According to B2GP-PLYP-D3(BJ)//ωB97X-D3(BJ), the gas-phase dissociative ionization e⁻ + SnH2(NMe2)2 → SnH2(NMe2)⁺ + NMe2 + 2 e⁻ (remark: not checked against measurements) has a reaction threshold energy from thermochemistry at 0 K of 9.04 eV.
According to r2SCAN-D4//ωB97X-D3(BJ), the gas-phase dissociative ionization e⁻ + NH2OH → NH2 + OH⁺ + 2 e⁻ (parent molecule: hydroxylamine) has a reaction threshold energy from thermochemistry at 0 K of 15.43 eV.
According to ωB97M-V//ωB97X-D3(BJ), the gas-phase dissociative electron attachment e⁻ + Ti(NMe2)(OH) → Ti(NMe2) + OH⁻ (remark: not checked against measurements; a ground state's spin is unsure) has a reaction threshold energy from thermochemistry at 0 K of 3.52 eV.
According to PBE0-D3(BJ)//ωB97X-D3(BJ), the ionizing collision of an electron with a free RuH$_3$ molecule producing RuH$_2$ + H⁺ + 2e (remark: not checked against measurements) has a reaction threshold energy from thermochemistry at 0 K of 16.06 eV.